DFT results

PBEsol at r²SCAN's lattice run on BN in F-43m, C on B's site next to a vacancy of B, charge -2, Cs symmetry, atom: the defect's C, with 4 N as neighbours finished: largest wavenumber from the one-atom partial Hessian (rest of the lattice frozen) = 1035 1/cm